First-principles data

With r²SCAN, we obtain for Fe substituting for Ir in MnIrCoGe [F-43m] (1 in 8) a unit-cell parameter a of 5.891 Å, a mean dopant–neighbour distance over the 8 closest atoms of 2.465 Å and a relative change in volume per atom of -1.654 %.
With r²SCAN, we obtain for a sheet of YZnPS a unit-cell parameter a of 4.023 Å and a separation of the outermost nuclei along the surface normal of 9.500 Å.
Calculations on an Al substitutional on Pt in 1T-PtSe2 [P-3m1] (substitution level 1/9) with r²SCAN+rVV10 yield a unit-cell parameter a of 3.722 Å, a unit-cell edge length c of 5.301 Å, a mean dopant–neighbour distance over the 6 closest atoms of 2.526 Å and a relative change in volume per atom of -0.936 %.
With r²SCAN, we obtain for hexagonal Fr2RbSb [P63/mmc] a unit-cell parameter a of 6.472 Å and a unit-cell edge length c of 12.27 Å.
Calculations on a Ga substitutional on Co (next to 4 Co, 6 Fe and 4 Ni) in triclinic Fe3Co3Ni [P1] (substitution level 1/12) with GGA-PBEsol yield a unit-cell parameter a of 2.424 Å, a lattice parameter b of 3.945 Å, a unit-cell edge length c of 8.275 Å, a mean dopant–neighbour distance over the 14 closest atoms of 2.601 Å and a relative change in volume per atom of 0.632 %.
With r²SCAN+D3(BJ), we obtain for a W substitutional on Mo (next to 5 S and 1 Se) in triclinic Mo2V2S7Se [P1] (substitution level 1/4) a unit-cell parameter a of 3.183 Å, a lattice parameter b of 5.530 Å, a unit-cell edge length c of 12.53 Å, a mean dopant–neighbour distance over the 6 closest atoms of 2.407 Å and a relative change in volume per atom of 0.155 %.
Calculations on an Ag substitutional on Zn (site 2 of 2) in orthorhombic ordered Mg0.2Zn0.8O [Immm] (substitution level 1/20) with HSE yield a unit-cell parameter a of 3.039 Å, a lattice parameter b of 4.242 Å, a unit-cell edge length c of 15.19 Å, a mean dopant–neighbour distance over the 6 closest atoms of 2.252 Å and a relative change in volume per atom of 1.246 %.
With r²SCAN, we obtain for tetragonal Ga5Al2Sb7 [I-4m2] a unit-cell parameter a of 4.358 Å and a unit-cell edge length c of 42.80 Å.
With HSE, we obtain for monoclinic LaScGe2O7 [C2] a unit-cell parameter a of 7.055 Å, a lattice parameter b of 8.958 Å and a unit-cell edge length c of 4.865 Å.
With r²SCAN, we obtain for hexagonal LaPt3Al2 [P6/mmm] a unit-cell parameter a of 5.638 Å and a unit-cell edge length c of 3.955 Å.
Calculations on an Y substitutional on La in monoclinic LaTaO4 (25% Y substitution) with HSE yield a unit-cell parameter a of 7.689 Å, a lattice parameter b of 5.506 Å, a unit-cell edge length c of 7.720 Å, a mean dopant–neighbour distance over the 8 closest atoms of 2.478 Å and a relative change in volume per atom of -1.851 %.
Calculations on cubic Y4Ir7Ge6 [Im-3m] with r²SCAN yield a unit-cell parameter a of 8.359 Å. Experiment gives it a = 8.324 Å (U4Re7Si6 type).
With r²SCAN, we obtain for a Cd substitutional on Ag (site 3 of 3) in tetragonal Ag3Cu [P4/nmm] (substitution level 1/24) a unit-cell parameter a of 2.893 Å, a unit-cell edge length c of 15.21 Å, a mean dopant–neighbour distance over the 13 closest atoms of 2.871 Å and a relative change in volume per atom of 0.469 %.
With r²SCAN, we obtain for Cl substituting for S (next to 4 Zn) in HgZn2S2Se [R3m] (1 in 8) a unit-cell parameter a of 3.986 Å, a unit-cell edge length c of 30.36 Å, a mean dopant–neighbour distance over the 4 closest atoms of 2.636 Å and a relative change in volume per atom of 2.908 %.
With r²SCAN, we obtain for a Pd substitutional on Pt in tetragonal BaPt2Al2 [I4/mmm] (25% Pd substitution) a unit-cell parameter a of 4.236 Å, a unit-cell edge length c of 12.11 Å, a mean dopant–neighbour distance over the 4 closest atoms of 2.542 Å and a relative change in volume per atom of 0.375 %.
With r²SCAN, we obtain for an In substitutional on Zn in monoclinic Sr2ZnNSb [P21/m] (substitution level 1/8) a unit-cell parameter a of 7.119 Å, a lattice parameter b of 4.211 Å, a unit-cell edge length c of 8.903 Å, an avg. dopant–NN distance of 2.103 Å and a relative change in volume per atom of 1.309 %.